Within r²SCAN, MgZn₃Cl₈ (No. 1) is found to have a volume of 25.9 Å³ per atom.